Calculated properties

At the r²SCAN level, the tetragonal polymorph of Hf0.5Zr0.5O2 (P42/nmc) with titanium replacing 3.12% of the host cations (zero stress, one Zr16Hf15TiO64 special quasirandom structure (SQS)) (remark: not checked against measurements) shows an ε_∞ (mean) of 4.95.
At the r2SCAN+rVV10 level, tetragonal (P42/nmc) HfO2 with Sc on 6.25% of the cation sites and compensating vacancies on 1.56% of the O sites (clamped to the polar phase's (001) plane at -1% biaxial strain, in its own lowest orientation, one quasi-random Hf30Sc2O63 cell) (remark: not checked against measurements) shows an ε_∞ (mean) of 4.75.
At the r2SCAN+rVV10 level, polar o-HfO2 co-doped on the cation sublattice with Y (3.12%) and Ta (3.12%) (zero stress, one Hf30YTaO64 special quasirandom structure (SQS)) (remark: not checked against measurements) shows an ε_∞ (mean) of 4.75.
At the LDA level, Hf0.5Zr0.5O2:B (6.25 cat%) in the monoclinic P21/c phase with compensating V_O on 1.56% of sites (zero stress, one Hf15Zr15B2O63 special quasirandom structure (SQS)) (remark: not checked against measurements) shows an ε_∞ (mean) of 4.96.
According to LDA, Ge-alloyed polar Pca2₁ Hf0.25Zr0.75O2 with Ge on 3.12% of cation sites (zero stress, one Zr24Hf7GeO64 special quasirandom structure (SQS)) (remark: not checked against measurements) has an ε_∞ (mean) of 5.40.
According to HSE, HfO2 with the monoclinic P21/c structure and dual cation substitution by Gd (12.5%) and Nb (12.5%) (zero stress, one Hf24Gd4Nb4O64 special quasirandom structure (SQS)) (remark: not checked against measurements) has an ε_∞ (mean) of 4.40.
At the r2SCAN+rVV10 level, ZrO2 with the monoclinic P21/c structure and dual cation substitution by Al (12.5%) and Mo (6.25%) (zero stress, one Zr26Al4Mo2O64 special quasirandom structure (SQS)) (remark: not checked against measurements; the monoclinic phase is strongly distorted) shows an ε_∞ (mean) of 4.88.
At the GGA-PBEsol level, ZrO2 with the monoclinic P21/c structure and dual cation substitution by Gd (3.12%) and Ta (3.12%) (zero stress, one Zr30GdTaO64 special quasirandom structure (SQS)) (remark: not checked against measurements) shows an ε_∞ (mean) of 5.31.
According to GGA-PBEsol, lanthanum and yttrium co-doped monoclinic ZrO2 (P21/c) on 6.25% and 6.25% of cation sites respectively, with 3.12% of O sites vacant for charge compensation (zero stress, one Zr28La2Y2O62 special quasirandom structure (SQS)) (remark: not checked against measurements) has an ε_∞ (mean) of 5.16.
According to GGA-PBEsol, the tetragonal polymorph of ZrO2 (P42/nmc) with 3.12% of its cation sites taken by Mg and 6.25% by Ta (zero stress, one Zr29Ta2MgO64 special quasirandom structure (SQS)) (remark: not checked against measurements) has an ε_∞ (mean) of 5.56.
At the LDA level, monoclinic (P21/c) ZrO2 with Al on 12.5% of the cation sites, Ti on 6.25% of the cation sites and compensating vacancies on 3.12% of the O sites (stress-free, one quasi-random Zr26Al4Ti2O62 cell) (remark: not checked against measurements) shows an ε_∞ (mean) of 5.09.
At the GGA-PBEsol level, polar o-ZrO2 co-doped on the cation sublattice with Y (12.5%) and Nb (12.5%) (zero stress, one Zr24Y4Nb4O64 special quasirandom structure (SQS)) (remark: not checked against measurements) shows an ε_∞ (mean) of 5.59.
According to r2SCAN+rVV10, Tm-doped, O-deficient tetragonal ZrO2 (P42/nmc) with Tm on 18.8% of cation sites and compensating vacancies on 4.69% of O sites (zero stress, one Zr26Tm6O61 special quasirandom structure (SQS)) (remark: not checked against measurements; nearer to cubic than to tetragonal) has an ε_∞ (mean) of 4.88.
According to GGA-PBEsol, tetragonal (P42/nmc) HfO2 with Al on 12.5% of the cation sites, Ce on 6.25% of the cation sites and compensating vacancies on 3.12% of the O sites (stress-free, one quasi-random Hf26Al4Ce2O62 cell) (remark: not checked against measurements; the tetragonal cell is distorted, and is tetragonal only on average) has an ε_∞ (mean) of 5.05.
At the r²SCAN level, monoclinic (P21/c) HfO2 with Y on 12.5% of the cation sites, Ti on 6.25% of the cation sites and compensating vacancies on 3.12% of the O sites (stress-free, one quasi-random Hf26Y4Ti2O62 cell) (remark: not checked against measurements) shows an ε_∞ (mean) of 4.50.
According to HSE, ZrO2 with the monoclinic P21/c structure and dual cation substitution by Ga (6.25%) and Ta (6.25%) (zero stress, one Zr28Ga2Ta2O64 special quasirandom structure (SQS)) (remark: not checked against measurements) has an ε_∞ (mean) of 4.52.